Computed values

r²SCAN run on nitrogen on the oxygen site with added fluorine near the interface of a-HfO2 on a-In2O3, depth in a-In2O3 = 2.3 Å, relative to interface 1 (remark: one site in one model; includes a wider rearrangement of the stack; not checked against measurements) finished: binding energy (positive if bound) relative to interstitial F 5.8 Å into the amorphous In2O3 (Fermi level at mid-gap of amorphous In2O3) = 1.79 eV, binding energy (positive if bound) relative to interstitial F 5.8 Å into the amorphous In2O3 (Fermi level at the CBM of amorphous In2O3) = 1.74 eV